We ran HSE06 hybrid DFT on Mg4O5V (I4/m) and found that its largest atomic moment is 2.20 μB, its magnetisation is 0.00 T and its lead of parallel spins over the best other order is -41 meV per magnetic atom.
We ran r2SCAN meta-GGA on Li2FeI4 (Pnma) and found that its largest atomic moment is 3.45 μB, its magnetisation is 0.00 T and its lead of parallel spins over the best other order is -20 meV per magnetic atom.
When Al5Gd3O12 garnet is calculated with r2SCAN meta-GGA (remark: the magnetic order is undecided), the largest atomic moment is 6.87 μB, the magnetisation is 0.00 T and the lead of parallel spins over the best other order is -1 meV per magnetic atom.
We ran r2SCAN meta-GGA on S10Ta4Ti (R3m) (remark: the magnetic order is undecided) and found that its largest atomic moment is 0.31 μB, its magnetisation is 0.10 T, its size of the spin polarisation at Fermi level is 48 % and its lead of parallel spins over the best other order is 0.0 meV per magnetic atom.